At the r2SCAN meta-GGA level, Mo in an interstitial position in ordered Ga0.75Al0.25P [P-43m, No. 215] (ordered alloy) shows a shortest Mo–Ga bond length, q = +2 of 2.54 Å, a shortest Mo–Ga bond length, q = +1 of 2.54 Å and a shortest Mo–Ga bond length, q = 0 of 2.50 Å.